Computed values

* ScAl$_7$N$_8$ [Cm, no. 8], chlorine interstitial, ordered alloy, under the most favorable growth conditions for the defect, Δμ_Cl = -2.15 eV relative to the elemental phase: r2SCAN with HSE06 band edges (remark: a lower state may be missing; not converged with the cell's size; the host itself is unstable; the chemical potentials are unsure; not checked against measurements) formation energy at the VBM for charge state +1 4.47 eV, formation energy at the VBM for charge state -2 16.60 eV
* Ga$_7$AlAs$_8$ [F$\bar{4}$3m, no. 216], yttrium-on-gallium substitution, ordered alloy, 24g site, 4 As nearest neighbours at a mean 2.46 Å, under the growth conditions most favourable to the defect, Δμ_Y = -2.73 eV, Δμ_Ga = 0 eV: r2SCAN with HSE06 band edges (remark: not checked against measurements) formation energy at the VBM for charge state 0 2.33 eV, defect formation energy at mid-gap 2.33 eV
* cristobalite-like GeSe$_2$ [I$\bar{4}$2d, no. 122], potassium interstitial, under the most favourable growth conditions for the dopant, Δμ_K = -2.54 eV relative to the elemental phase: r2SCAN+rVV10 with HSE06 band edges (remark: a lower state may be missing; not checked against measurements) formation energy at the VBM for charge state +1 0.43 eV, defect formation energy at mid-gap 1.61 eV
* Ga$_3$AlP$_4$ [P$\bar{4}$3m, no. 215], vanadium-on-aluminum substitution, chemically ordered alloy, growth conditions giving the lowest formation energy, Δμ(V) = -1.72 eV, Δμ(Al) = -1.37 eV with respect to elemental V and Al: r2SCAN with HSE06 band edges (remark: an unsure finite-size correction; not checked against measurements) formation energy at the VBM for charge state -3 8.87 eV